We ran GGA-PBEsol on the (11-20) surface of Ba4SSe3 (space group R-3m) (9.2 Å film) and found that its electron affinity χ is 2.1 eV.
When the (100) Zn3Mg2S4Se surface (space group #119) (3.9 Å film) is calculated with HSE, the electron affinity χ is 3.0 eV.
When a two-dimensional crystal of ZrGeSSe3 (space group #36) (2 layers) is calculated with SG4, the electron affinity χ is 4.1 eV.
When a sheet of Sb2S2Te (space group R3m) (2 layers) is calculated with rVV10 (remark: doubtful), the electron affinity χ is 4.4 eV.
We ran r²SCAN on the (11-20) facet of barium gold nitride Ba2AuN (space group #166) (14.0 Å film) and found that its electron affinity χ is 1.9 eV.
When the (100) facet of magnesium cadmium mercury sulfide MgCd2Hg2S5 (space group #44) (4.1 Å film) is calculated with r²SCAN, the electron affinity χ is 4.0 eV.
We ran HSE on the (010) facet of indium gold zirconium telluride InAuZrTe3 (space group #11) (8.1 Å film) and found that its electron affinity χ is 4.2 eV.
We ran r2SCAN+D3(BJ) on a two-dimensional crystal of titanium bromide TiBr2 (space group #12) (3 layers) and found that its electron affinity χ is 4.2 eV.
We ran TASK on a two-dimensional crystal of hafnium zirconium sulfide HfZr3S8 (space group #166) (2 layers) and found that its electron affinity χ is 5.0 eV.
We ran HSE06+D3(BJ) on a two-dimensional crystal of AgSCO3F3 (space group #148) (1 layer) and found that its electron affinity χ is 3.4 eV.
We ran HSE on the (100) Bi2O2S surface (space group #58) (7.6 Å film) and found that its electron affinity χ is 2.9 eV.
We ran r²SCAN on the (100) facet of barium magnesium arsenide BaMg2As2 (space group #139) (17.2 Å film) and found that its electron affinity χ is 3.1 eV.
When the (11-20) surface of Sr3Bi2 (space group P-3m1) (5.6 Å film) is calculated with r²SCAN, the electron affinity χ is 2.7 eV.
We ran optB88-vdW on the (11-20) surface of InGa2N2As (space group P3m1) (3.6 Å film) and found that its electron affinity χ is 3.5 eV.
We ran LDA on the (010) surface of InAl3AsSb3 (space group Cm) (10.8 Å film) and found that its electron affinity χ is 4.4 eV.
When the (11-20) surface of ScAlN2 (space group P3m1) (6.6 Å film) is calculated with HSE12, the electron affinity χ is 1.7 eV.
When the (010) perovskite InBiO3 surface (space group #33) (11.3 Å film) is calculated with r2SCAN+D3(BJ), the electron affinity χ is 2.8 eV.
When a two-dimensional crystal of IrSF (space group #156) (1 layer) is calculated with MS2 (remark: doubtful), the electron affinity χ is 3.8 eV.
We ran r2SCAN+rVV10 on the (010) facet of cesium aluminum antimonide Cs6AlSb3 (space group #11) (9.7 Å film) and found that its electron affinity χ is 1.8 eV.
We ran HISS on the (100) surface of Mg2Cd3Se2Te3 (space group Imm2) (4.5 Å film) and found that its electron affinity χ is 3.3 eV.
When the (100) facet of cesium rhodium oxide Cs4RhO4 (space group #87) (12.9 Å film) is calculated with r²SCAN (remark: not the ground state), the electron affinity χ is 1.0 eV.
When a two-dimensional crystal of AsSeCl is calculated with LDA (remark: doubtful), the electron affinity χ is 4.5 eV.
We ran GGA-PBEsol on the (100) NdOBr surface (space group #129) (4.0 Å film) and found that its electron affinity χ is 4.6 eV.
We ran mBEEF on the (11-20) surface of MgPbSe2 (space group R3m) (8.0 Å film) and found that its electron affinity χ is 3.1 eV.